DFT results

crystal, space group, system, method, remark, result
hexagonal lanthanum(III) oxide, -, "V_{O}–Si_{La} center, charge +2, spin 1/2, on the O site with 6 La at a mean 2.73 Å, about Cs symmetry, nucleus: O with 4 La at 2.35 to 2.45 Å, 2.35 Å from the atom with the most spin", DD-PBE0 on HSE06 geometries, -, isotropic ¹⁷O hyperfine coupling a -6.48 MHz; axial ¹⁷O hyperfine coupling b (A∥ = a + 2b) -0.93 MHz; quadrupole coupling eQVzz/h of ¹⁷O -0.77 MHz; net spin on the atom (in its Voronoi cell) 0.008 electrons
bixbyite indium sesquioxide, Ia-3, "V_{In}–Zr_{In} center, charge -1, spin 1/2, on the In site with 6 O at a mean 2.18 Å and the In site with 6 O at a mean 2.19 Å, about C1 symmetry, nucleus: O with 4 In at 2.16 to 2.22 Å, 2.66 Å from the atom with the most spin", DFT-HSE06, this charge is never the stable one, isotropic ¹⁷O hyperfine coupling a -6.52 MHz; axial ¹⁷O hyperfine coupling b (A∥ = a + 2b) -10.2 MHz; net spin on the atom (in its Voronoi cell) 0.055 electrons; net s spin on the atom (in its PAW sphere) 0.001 electrons; net p spin on the atom (in its PAW sphere) 0.051 electrons
sapphire (aluminium oxide), -, "Ca_{Al}, charge 0, spin 1/2, about C1 symmetry, nucleus: O with 4 Al at 1.87 to 2.15 Å and 1 O at 2.12 Å, 2.12 Å from the atom with the most spin", DD-PBE0 on HSE06 geometries, -, isotropic ¹⁷O hyperfine coupling a -67.2 MHz; axial ¹⁷O hyperfine coupling b (A∥ = a + 2b) -77.7 MHz; quadrupole coupling eQVzz/h of ¹⁷O -8.12 MHz; net spin on the atom (in its Voronoi cell) 0.468 electrons
monoclinic HfO2, -, "Tc on Hf's site, charge 0, spin 3/2, about C1 symmetry, nucleus: O with 1 Tc at 2.13 Å and 3 Hf at 2.15 to 2.27 Å, 2.13 Å from the atom with the most spin", r2SCAN on HSE06 geometries, in a test radical the isotropic part was over 25% off the all-electron value, isotropic ¹⁷O hyperfine coupling a -5.78 MHz; axial ¹⁷O hyperfine coupling b (A∥ = a + 2b) 1.72 MHz
alpha-quartz silicon dioxide, -, "F_{i}–S_{O} center, charge 0, spin 1/2, about C1 symmetry, nucleus: O with 2 Si at 1.60 to 1.61 Å, 2.65 Å from the atom with the most spin", r2SCAN on HSE06 geometries, in a test radical the isotropic part was over 25% off the all-electron value, isotropic ¹⁷O hyperfine coupling a -54.7 MHz; axial ¹⁷O hyperfine coupling b (A∥ = a + 2b) -10.7 MHz
beta-gallia, C2/m, "S_{O}–Fe_{Ga} center, charge 0, spin 5/2, on the O site with 3 Ga at a mean 1.91 Å and the Ga site with 6 O at a mean 2.00 Å, about C1 symmetry, nucleus: O with 3 Ga at 1.86 to 2.10 Å and 1 Fe at 2.15 Å, 2.15 Å from the atom with the most spin", DFT-HSE06, -, isotropic ¹⁷O hyperfine coupling a -10.3 MHz; axial ¹⁷O hyperfine coupling b (A∥ = a + 2b) -2.55 MHz; quadrupole coupling eQVzz/h of ¹⁷O -2.28 MHz; field-gradient asymmetry η 0.32; net spin on the atom (in its Voronoi cell) 0.072 electrons; net s spin on the atom (in its PAW sphere) 0.006 electrons
rutile germanium oxide, -, "Ru_{Ge}, charge 0, spin 1, about D2h symmetry, nucleus: O with 3 Ge at 1.88 to 1.91 Å, 3.93 Å from the atom with the most spin, mean of 8 alike", DFT-HSE06, -, isotropic ¹⁷O hyperfine coupling a -0.89 MHz; axial ¹⁷O hyperfine coupling b (A∥ = a + 2b) -0.39 MHz; quadrupole coupling eQVzz/h of ¹⁷O 8.00 MHz; field-gradient asymmetry η 0.09; net spin on the atom (in its Voronoi cell) 0.003 electrons; net p spin on the atom (in its PAW sphere) 0.002 electrons
aluminum nitride, -, "Si_{Al}–O_{N} center, charge +1, spin 1/2, about Cs symmetry, nucleus: O with 3 Al at 1.82 Å, part of the defect, 2.6 Å from the atom with the most spin", DD-PBE0 on HSE06 geometries, this charge is never the stable one, isotropic ¹⁷O hyperfine coupling a -154 MHz; axial ¹⁷O hyperfine coupling b (A∥ = a + 2b) -19.6 MHz; quadrupole coupling eQVzz/h of ¹⁷O 3.09 MHz; net spin on the atom (in its Voronoi cell) 0.157 electrons
monoclinic zirconium oxide, -, "Mg_{Zr}–Hf_{Zr} center, charge -1, spin 1/2, about C1 symmetry, nucleus: O with 2 Zr at 1.99 to 2.02 Å and 1 Mg at 2.14 Å, 2.77 Å from the atom with the most spin", DFT-HSE06, this charge is never the stable one, isotropic ¹⁷O hyperfine coupling a -3.74 MHz; axial ¹⁷O hyperfine coupling b (A∥ = a + 2b) -4.19 MHz; quadrupole coupling eQVzz/h of ¹⁷O 1.08 MHz; field-gradient asymmetry η 0.18; net spin on the atom (in its Voronoi cell) 0.022 electrons; net s spin on the atom (in its PAW sphere) 0.001 electrons
rutile titania, P42/mnm, "Mg_{Ti}–F_{O} center, charge 0, spin 1/2, about C1 symmetry, nucleus: O with 3 Ti at 1.93 to 2.06 Å, 2.69 Å from the atom with the most spin, mean of 2 alike", PBEsol on HSE06 geometries, this charge is never the stable one, isotropic ¹⁷O hyperfine coupling a -5.54 MHz; axial ¹⁷O hyperfine coupling b (A∥ = a + 2b) -7.98 MHz; quadrupole coupling eQVzz/h of ¹⁷O 1.03 MHz; net spin on the atom (in its Voronoi cell) 0.050 electrons
zircon-type hafnium orthosilicate, -, "Si_{Hf}–Si_{Hf} center, charge +1, spin 1/2, about C1 symmetry, nucleus: O with 1 Si at 1.63 Å and 2 Hf at 2.12 to 2.28 Å, 2.8 Å from the atom with the most spin", PBEsol on HSE06 geometries, -, isotropic ¹⁷O hyperfine coupling a -2.92 MHz; axial ¹⁷O hyperfine coupling b (A∥ = a + 2b) -5.36 MHz; quadrupole coupling eQVzz/h of ¹⁷O 2.46 MHz; net spin on the atom (in its Voronoi cell) 0.032 electrons
HfZrO4, Pc, "Ga on Hf's site next to a vacancy of O, polar orthorhombic phase, Hf and Zr in alternate (001) planes, charge -2, spin 1/2, on the O site with 2 Hf and 1 Zr at a mean 2.11 Å, about C1 symmetry, nucleus: O with 1 Hf at 2.02 Å and 2 Zr at 2.03 to 2.11 Å, 5.68 Å from the atom with the most spin", r2SCAN on HSE06 geometries, in a test radical the isotropic part was over 25% off the all-electron value, isotropic ¹⁷O hyperfine coupling a -13.5 MHz; axial ¹⁷O hyperfine coupling b (A∥ = a + 2b) -1.54 MHz
magnesia, -, "Ti_{Mg}–Na_{Mg} center, charge -1, spin 1, about C2v symmetry, nucleus: O with 4 Mg at 2.01 to 2.10 Å, 1 Ti at 2.13 Å and 1 Na at 2.23 Å, 2.13 Å from the atom with the most spin, mean of 2 alike", DD-PBE0 on HSE06 geometries, -, isotropic ¹⁷O hyperfine coupling a 1.49 MHz; axial ¹⁷O hyperfine coupling b (A∥ = a + 2b) -2.02 MHz; quadrupole coupling eQVzz/h of ¹⁷O 0.79 MHz; net spin on the atom (in its Voronoi cell) 0.032 electrons
zinc(II) oxide, -, "S_{O}–N_{O} center, charge +2, spin 1/2, about C1 symmetry, nucleus: O with 4 Zn at 1.95 to 2.00 Å, 3.85 Å from the atom with the most spin", r2SCAN on HSE06 geometries, in a test radical the isotropic part was over 25% off the all-electron value, isotropic ¹⁷O hyperfine coupling a -15.9 MHz; axial ¹⁷O hyperfine coupling b (A∥ = a + 2b) -7.86 MHz
rutile SnO2, P42/mnm, "Cr on Sn's site, charge 0, spin 1, about D2h symmetry, nucleus: O with 1 Cr at 1.96 Å and 2 Sn at 2.08 Å, 1.96 Å from the atom with the most spin, mean of 4 alike", PBEsol on HSE06 geometries, -, isotropic ¹⁷O hyperfine coupling a 1.89 MHz; axial ¹⁷O hyperfine coupling b (A∥ = a + 2b) 1.51 MHz; quadrupole coupling eQVzz/h of ¹⁷O 5.51 MHz; net spin on the atom (in its Voronoi cell) 0.011 electrons